Calculated properties

Crystal	Case	Method	Density of states within about 0.2 eV of the Fermi energy [states/eV per atom]	Near-E$_F$ spin polarization [%]	Maximum local spin moment [μB]
Sc$_2$Ni$_2$In	thin film exposing the (100) face, ~7 Å thick, indexed on the ordered crystal's axes, outermost Ni replaced by Fe	r²SCAN	0.750	-31.66	2.697